Q: What does rev-vdW-DF2 give for the reaction Rh(CH2CHCHCH2)(Cp)* + O* → Rh(Cp)* + CH2CHCHCH2O* on Rh(111) (remark: this method missed its lab check; DFT didn't follow the whole path)?
A: The energy barrier measured from the isolated adsorbed reactants is 2.15 eV.